GGA-PBEsol gives rhombohedral BaCu₄As₂ (barium copper arsenide) (space group R3̄m) a density of states within about 0.2 eV of the Fermi energy of 0.296 states/eV per atom.

HSE gives tetragonal LaAgN (lanthanum silver nitride) (space group P4/nmm) a compression modulus of 89 GPa.

PET-OMAD-S (machine-learned potential) gives tetragonal Ta₃Au₂ intermetallic (space group I4/mmm) a cell volume per atom of 17.2 Å³/atom.

HSE predicts that wolframite-type gallium tantalate (+2.4% biaxial strain in the (001) plane) (remark: without LO-TO splitting) has a highest optical phonon frequency at Γ of 822 cm⁻¹.

r²SCAN predicts that YLaAl2O6 (space group R-3) has a static relative permittivity of 16.2.

r²SCAN gives L12 Pd₃V (+2.4% biaxial strain in the (111) plane, other dimensions held) (remark: not the ground state) a mean NN distance of 2.763 Å, a minimum distance from Pd to its nearest neighbors of 2.763 Å and a d_max from Pd to its first coordination shell of 2.807 Å.

r²SCAN predicts that rhombohedral YCrF₆ (yttrium chromium fluoride) (space group R3̄) (-3% biaxial strain in the (0001) plane) (remark: without LO-TO splitting) has a highest optical phonon frequency at Γ of 632 cm⁻¹.

MACE-MPA-0 (machine-learned potential) predicts that Mg2ZnCu2O5 (space group Imm2) has a softest optical mode frequency at q = 0 (negative if unstable) of 62.75 cm⁻¹.

GGA-PBEsol gives trigonal Cu₃Ir₄Ge₂ (copper iridium germanide) (space group P3̄m1) a heat of formation of -0.05 eV/atom.

LDA gives rhombohedral Ag₃S₃SeTa (space group R3m) a hole effective mass mh* harmonically averaged over directions of 0.642 mₑ.

SG4 gives BaSnF4 (space group Amm2) a static relative permittivity of 11.2.

r2SCAN+D3(BJ)-ATM predicts that orthorhombic SrAl₂Te₄ (strontium aluminum telluride) (space group Cccm) has a conduction-band effective mass of 0.31 mₑ.

HSE predicts that rhombohedral Cs₄BeP₂ (cesium beryllium phosphide) (space group R3̄m) has a conduction-band effective mass of 0.34 mₑ.

PET-OMat-S (machine-learned potential) gives rhombohedral ordered Ga₀.₇₅Al₀.₂₅P₀.₇₅As₀.₂₅ (space group R3m) a softest optical mode frequency at q = 0 (negative if unstable) of 61.47 cm⁻¹, an average κL at 300 K of 42.39 W/(m K), a lattice thermal conductivity κ⊥ (normal to c) at 300 K of 46.39 W/(m K), a lattice thermal conductivity κL along c at 300 K of 34.38 W/(m K) and a mean κ_lat of the monoisotopic crystal at T = 300 K of 43.91 W/(m K).

HSEsol gives tetragonal TiAg₂Au intermetallic (space group I4/mmm) (remark: without LO-TO splitting) a highest optical phonon frequency at Γ of 220 cm⁻¹.

r²SCAN predicts that tetragonal Na₂ScGaS₄ (sodium scandium gallium sulfide) (space group I4̄) has a theoretical band gap of 3.06 eV.

GGA-PBEsol gives rhombohedral ordered In₀.₄Ga₀.₆P₀.₆As₀.₄ (space group R3m) a Hill shear modulus of 38.40 GPa, an isotropic Young's modulus in the Voigt–Reuss–Hill (VRH) scheme of 97.29 GPa, a C11 of 125.0 GPa, a C12 of 42.33 GPa, a C13 of 37.09 GPa and a C33 of 143.3 GPa.

HSE06+BSE gives LaPbSbO6 (space group P312) (on the lattice of LaSnSbO6) a refractive index at 589 nm including excitonic effects of 2.059.

GGA-PBEsol predicts that monoclinic ordered Mg₀.₂₅Zn₀.₇₅GeO₃ (space group C2) has a Hill shear modulus of 50.18 GPa, an isotropic Young's modulus in the Voigt–Reuss–Hill (VRH) scheme of 129.7 GPa, a highest Gamma-point phonon wavenumber of the calculated cell of 808.9 cm⁻¹, a mixing enthalpy with respect to C2/c MgGeO₃ and C2/c ZnGeO₃ of -1.362 meV/atom, a Hill-averaged Poisson ratio of 0.292 and a longitudinal sound velocity vl (polycrystalline) of 5.708 km/s.

HSE gives tetragonal silicon ditelluride (space group I4̄2d) a theoretical minimum vertical band gap of 2.235 eV.

SevenNet-l3i5 (machine-learned potential) gives tetragonal V₂Pt₃Zn intermetallic (space group P4/mmm) (+1.5% uniaxial strain along [001], other dimensions held) (remark: without LO-TO splitting) a highest optical phonon frequency at Γ of 270 cm⁻¹.

PBEsol+SOC gives tetragonal TiCo₃Ga₄ intermetallic (space group P4/mmm) a density of states within about 0.2 eV of the Fermi energy of 0.503 states/eV per atom.

r²SCAN predicts that trigonal FH₂K₃ (space group P3̄m1) has a cell volume per atom of 21.0 Å³/atom.

HSE gives trigonal In₂NSb (space group P3m1) a theoretical band gap of 0.00 eV.